DFT results

We ran HSE06 on interstitial O near the interface of amorphous Al2O3 on amorphous InGaZnO4 (5.3 Å into the amorphous InGaZnO4 from interface 2, bonded to 1 Ga + 1 O + 1 Zn at charge +2, bonded to 1 Ga + 2 In at charge -2) (remark: one site in one model; a metastable level; not converged with the cell's size; its depth differs with its charge; this method missed its lab check; includes rebonding) and found that its vertical CTL (-1 → -2) referenced to the VBM of a-InGaZnO₄ is 3.53 eV, its E(q = -2, geometry of q = -1) − E(q = -2, relaxed geometry) is 2.01 eV and its ΔQ = (Σ mi ΔR_i²)^½ between charge states -1 and -2 is 10.4 amu^½ Å.
When an O vacancy near the interface of amorphous SiO2 on amorphous InGaZnO4 (model 2) (0.4 Å into the amorphous SiO2 from interface 1, at a site bonded to 2 In + 1 Si) is calculated with HSE06 (remark: one site in one model; a metastable level; includes a wider rearrangement of the stack; this method missed its lab check; includes rebonding), the vertical CTL (+1 → 0) referenced to the VBM of a-InGaZnO₄ is 2.98 eV, the E(q = 0, geometry of q = +1) − E(q = 0, relaxed geometry) is 1.59 eV, the vertical CTL (0 → +1) referenced to the VBM of a-InGaZnO₄ is 0.12 eV, the E(q = +1, geometry of q = 0) − E(q = +1, relaxed geometry) is 1.26 eV and the ΔQ = (Σ mi ΔR_i²)^½ between charge states +1 and 0 is 9.2 amu^½ Å.